Simulation summary

r²SCAN+rVV10 predicts that Cl adsorbed on free-standing single-layer BiOCl (remark: not checked against measurements) has a ΔHf(q = 0) vs Cl2 gas of 0.83 eV.

r2SCAN meta-GGA gives the Mo_Si substitution at the CSL Σ5 (310)[001] symmetric tilt boundary in CaF2-structured CoSi2 (site of lowest segregation energy, one solute atom per 0.89 nm²) a minimum Mo-Si distance from the solute of 2.42 Å, a minimum Mo-Co distance from the solute of 2.58 Å, a Bader charge of the Mo solute of 0.48 e, a Hirshfeld magnetic moment of the Mo solute of 0.00 μB and a Voronoi cell volume of the Mo solute of 14.1 Å^3.

PBEsol on HSE06 geometries gives Hf on Y's site next to interstitial H in cubic Y2O3 (space group Ia-3) (charge +1, spin 1/2, on the Y site with 6 O at a mean 2.28 Å, about C1 symmetry, nucleus: O with 4 Y at 2.26 to 2.33 Å and 1 H at 2.42 Å, 2.42 Å from the atom with the most spin) (remark: this charge is never the stable one) a ¹⁷O isotropic hyperfine coupling constant of -15.3 MHz, an A_dip(¹⁷O) (A∥ = A_iso + 2A_dip) of -14.3 MHz, an eQV_zz/h at the ¹⁷O nucleus of -1.28 MHz and a ∫(ρ↑ − ρ↓) dV over the atom's Voronoi cell of 0.091 electrons.

rev-vdW-DF2 predicts that substitutional S at the Mo site 0.1 Å below the Mo/Si-terminated (110) surface of tetragonal MoSi2 (off-site relaxation of S) (remark: metastable, as the impurity lies over 1 eV lower away from the site) has a S height above the topmost atoms of the clean surface of 1.28 Å, an off-site displacement of S of 1.80 Å, a r(S–nearest Si) of 2.19 Å, a QTAIM charge of S of -1.14 e and a largest atomic displacement in the host lattice of 0.37 Å.

r²SCAN-D4//ωB97X-D3(BJ) predicts that the pre-reaction complex of the gas-phase protolysis Mo(NH2)2F4 + NH3 → Mo(NH2)3F3 + HF (singlet spin state) (remark: not checked against measurements) has an enthalpy at 298 K with respect to the infinitely separated reactants of -60.9 kJ/mol.

PBEsol on r²SCAN geometries gives one impact of a neutral 50 eV Kr atom on Cl-terminated Si0.5Ge0.5(100)-(2×1) (one Cl per dimer atom) (normal incidence, impact parameter 0.53 Å to Cl (2.0 Å above the top) and 1.22 Å to Ge (at the top), slab at 0 K, at the instant of peak force on the projectile) (remark: not checked against measurements; one trajectory, not a mean) an E_pot relative to the resting slab plus the isolated projectile of 16.17 eV.

HSE06 hybrid DFT predicts that Cu on Ga's site in zinc-blende GaP (space group F-43m) (net spin 2 μB at charge 0 and 1 μB at charge -1) has a mass-weighted displacement ΔQ between charge states 0 and -1 of 1.60 amu^½ Å and a maximum atomic displacement between charge states 0 and -1 of 0.07 Å.

r2SCAN meta-GGA gives the Mn-O pair (Mn on Al's site and O off-centre on a vacant Ni site) in NiAl (space group Pm-3m) (CsCl type structure, 108-site supercell, 3.24 Å apart, on lattice sites 2.48 Å apart, sharing 1 host neighbour, O beside 4 Al and 1 Ni) a change in total relaxation volume on association of the two defects of 0.0 Å^3, a largest displacement among the host lattice atoms of 0.29 Å, a partial charge on manganese from Bader analysis of 0.57 e, a closest Mn-Ni contact of 2.50 Å, a Mn off-site displacement of 0.06 Å and a partial charge on oxygen from Bader analysis of -1.71 e.

ωB97M-V/SMD//B3LYP-D4 gives the aqueous oxidation of the Ge-Si bond of Ge(OH)2-Si on an edge of a ten-atom cage cut from silicon and capped with H, as on a (100) face, with Si elsewhere (a cluster model of SiGe) by peracetic acid (3 more waters included explicitly, 1 mol dm⁻³ etchant, oxidation proceeds stepwise) (remark: this method missed its lab check; the change with temperature is unreliable; ωB97M-V's barriers for Ge and SiGe are far above those from measured etch rates) an effective activation Gibbs energy at 80 °C (maximum rise above the lowest preceding minimum, reactants included) of 102.9 kJ/mol and a log10 of the pseudo-first-order Eyring rate constant per bond in s⁻¹ at 80 °C and 1 mol/L etchant of -2.4.

PBE0-D3(BJ)/SMD//B3LYP-D4 gives the aqueous-phase oxidation by the ClO⁻ anion of the Si-Si bond in Si(OH)F-Si on a silicon (100) surface modeled by an edge of a ten-atom silicon cage with H termination (3 more waters included explicitly, 1 mol dm⁻³ etchant, oxidation proceeds stepwise) (remark: this method missed its lab check; the change with temperature is unreliable; rough, as its top isn't a saddle; only the oxidant's O transfer was searched, and its Cl transfer may be much faster) a log10 of the pseudo-first-order Eyring rate constant per bond in s⁻¹ at 80 °C and 1 mol/L etchant of 6.0.

r2SCAN meta-GGA predicts that interstitial Fe in HfN (space group Fm-3m) (remark: not checked against measurements; it pushes an atom of N off its site) has a heat of solution of Fe from bulk iron of 7.53 eV.

r²SCAN molecular dynamics gives the recoil ejection of Cl from the surface of reconstructed amorphous SiO2 with free OH, plus 0.7 HCl per nm² (single trajectory, Cl bonded to 1 surface Si atom and 0.33 Å lower than the highest atom, given 6.906 eV of kinetic energy along the outward normal, 1.45 nm² supercell, T = 0 K) (remark: a learned potential made the glass) a site-projected magnetic moment of the Cl (atomic spheres) at 8.74 fs of 0.00 μB, a site-projected magnetic moment of the Cl (atomic spheres) at 17.74 fs of 0.00 μB, a site-projected magnetic moment of the Cl (atomic spheres) at 29.74 fs of 0.00 μB, a site-projected magnetic moment of the Cl (atomic spheres) at 41.74 fs of 0.00 μB, a site-projected magnetic moment of the Cl (atomic spheres) at 59.74 fs of 0.42 μB and a site-projected magnetic moment of the Cl (atomic spheres) at 80.74 fs of 0.45 μB.

r2SCAN meta-GGA predicts that an O atom (bonded to 1 In, 1 Ga and 1 Zn; 2.57 Å from the defect) at an O vacancy holding one H (charge -1; as H on metal; the missing O was bonded to 2 In and 1 Ga; nearest metals In at 1.9 Å, Ga at 1.9 Å, In at 2.4 Å, Zn at 2.6 Å and Zn at 3.3 Å) in amorphous In-Ga-Zn oxide (In:Ga:Zn = 2:1:3) (remark: such values missed their lab check; a learned potential made the glass; it may ionize in a larger cell; metals trap two of the electrons, and in HSE06 such forms are almost never as stable as charge +1) has a C_Q(¹⁷O) of 4.32 MHz and an asymmetry ηQ of the quadrupole coupling tensor of 0.68.

PW6B95-D3(BJ)//ωB97X-D3(BJ) predicts that the reactant-side complex (gas-phase oxidative addition, RhH(PF3)3 + NH3 → RhH2(NH2)(PF3)3) (singlet spin state) (remark: not checked against measurements) has an enthalpy at 298 K with respect to the infinitely separated reactants of -79.1 kJ/mol.

binary-encounter-Bethe (BEB) theory on G0W0 levels//ωB97X-D3(BJ) gives gaseous TaCl2Br3 (name: tribromodichlorotantalum) (remark: not checked against measurements) a Maxwellian EII rate coefficient at kT_e = 2 eV of 6.2e-16 m³/s, a Maxwellian EII rate coefficient at kT_e = 3 eV of 5.5e-15 m³/s, a Maxwellian EII rate coefficient at kT_e = 5 eV of 3.7e-14 m³/s and a Maxwellian EII rate coefficient at kT_e = 10 eV of 1.8e-13 m³/s.

dielectric-dependent range-separated hybrid r²SCAN predicts that Co_W–H_ad defect pair in a free-standing trigonal-prismatic (2H) WSe2 monolayer (remark: such values missed their lab check) has a donor level (0/+1) above Ev of 0.55 eV, a donor level (0/+1) below Ec of 2.03 eV, a (+1/0) charge transition level relative to the vacuum level of -5.22 eV, an acceptor level (-1/0) above Ev of 1.59 eV, an acceptor level (-1/0) below Ec of 0.99 eV and a (0/-1) charge transition level relative to the vacuum level of -4.18 eV.